First-principles data

| compound | space group | case | functional | remark | result |
|---|---|---|---|---|---|
| ZnTa8 | - | slab model of the (110) surface, approximately 14 Å thick, with Ti on the outermost Ta sites | HISS | - | computed band gap 0.00 eV |
| VNbO5 | C2/m | Ti at the Nb position, substituted fraction x = 1/6 | r²SCAN | doubtful: it includes the strain energy of another functional's geometry | substitution energy E_sub 1.62 eV |
| CuNi5 | P-6m2 | - | r²SCAN | doubtful | average volume per atom 10.7 A^3/atom |
| PtTl2Cl5Br | I4mm | neutral H interstitial, relative to the pure elements, supercell of 36 atoms | GAM | doubtful: it includes the strain energy of another functional's geometry | formation energy 0.20 eV |